First-principles data

## C12H14MnN4O14 (P-1), 0.5 GPa
r2SCAN+rVV10 results
frequency of the lowest Γ-point optical mode (negative values denote imaginary frequencies): 55.72 1/cm

## Y2ReRu2 (Immm)
MACE-MPA-0 (machine-learned potential) results
frequency of the lowest Γ-point optical mode (negative values denote imaginary frequencies): 55.20 1/cm

## CBr4N2S3 (Pna21), 1 GPa
rVV10 results
frequency of the lowest Γ-point optical mode (negative values denote imaginary frequencies): 33.69 1/cm

## Os2LuGe2 (I4/mmm)
DFT-PBEsol results
frequency of the lowest Γ-point optical mode (negative values denote imaginary frequencies): 75.76 1/cm

## AlGaCo4Ti2 (P4/mmm)
MACE-MPA-0 (machine-learned potential) results
frequency of the lowest Γ-point optical mode (negative values denote imaginary frequencies): 156.0 1/cm

## Al3CoNb2 (Cmmm)
MACE-MPA-0 (machine-learned potential) results
frequency of the lowest Γ-point optical mode (negative values denote imaginary frequencies): 96.19 1/cm

## NiIr8 (I4/mmm)
DFT-PBEsol results
frequency of the lowest Γ-point optical mode (negative values denote imaginary frequencies): 114.1 1/cm

## Pb2GeBr6 (R-3m)
rVV10 results
frequency of the lowest Γ-point optical mode (negative values denote imaginary frequencies): -29.57 1/cm

## SnCdSeTe, ultrathin sheet
DFT-PBEsol results
frequency of the lowest Γ-point optical mode (negative values denote imaginary frequencies): 12.16 1/cm

## Zn4Cu4ScYSr2 (C2/m)
DFT-PBEsol results
frequency of the lowest Γ-point optical mode (negative values denote imaginary frequencies): 58.94 1/cm

## Zr2V4TaMoGe4 (I4mm)
DFT-PBEsol results
frequency of the lowest Γ-point optical mode (negative values denote imaginary frequencies): 101.0 1/cm

## C18H16S2 (P21/c), 3 GPa
rVV10 results
remark: doubtful: the cell isn't fully relaxed
frequency of the lowest Γ-point optical mode (negative values denote imaginary frequencies): 50.02 1/cm

## HgCdSSe (P3m1)
DFT-PBEsol results
frequency of the lowest Γ-point optical mode (negative values denote imaginary frequencies): 26.79 1/cm

## Nb2Mo2AgCu3 (P4mm)
PET-OMat-S (machine-learned potential) results
frequency of the lowest Γ-point optical mode (negative values denote imaginary frequencies): -42.46 1/cm

## CO2 (P42/mnm), 2 GPa
HSE06+D3 results
frequency of the lowest Γ-point optical mode (negative values denote imaginary frequencies): 114.8 1/cm

## ZnSc2LaN (P4/mmm)
MACE-MPA-0 (machine-learned potential) results
frequency of the lowest Γ-point optical mode (negative values denote imaginary frequencies): 50.26 1/cm

## In4NP2As (Pm)
PET-OMAD-S (machine-learned potential) results
frequency of the lowest Γ-point optical mode (negative values denote imaginary frequencies): 37.89 1/cm

## Mg2SiSe4 (Fd-3m)
DFT (LDA) results
frequency of the lowest Γ-point optical mode (negative values denote imaginary frequencies): 56.41 1/cm

## Pt2Si (Fm-3m)
DFT (LDA) results
frequency of the lowest Γ-point optical mode (negative values denote imaginary frequencies): 167.3 1/cm

## InAu5Pd6 (P2/m)
DFT (r2SCAN) results
frequency of the lowest Γ-point optical mode (negative values denote imaginary frequencies): 37.86 1/cm

## GaFe6Ge2 (P-62m)
DFT (r2SCAN) results
remark: doubtful: it relaxed to a cell whose proportions differ from the given one's by over 8%
frequency of the lowest Γ-point optical mode (negative values denote imaginary frequencies): -89.53 1/cm

## CH6F6N3As (R-3m)
HSE06+D3(BJ) results
frequency of the lowest Γ-point optical mode (negative values denote imaginary frequencies): 40.95 1/cm

## Sn2NiCo6Si2 (P3m1)
SevenNet-l3i5 (machine-learned potential) results
frequency of the lowest Γ-point optical mode (negative values denote imaginary frequencies): 58.77 1/cm

## Sn4Cu4La3 (I-43m)
PET-OMat-S (machine-learned potential) results
frequency of the lowest Γ-point optical mode (negative values denote imaginary frequencies): 53.70 1/cm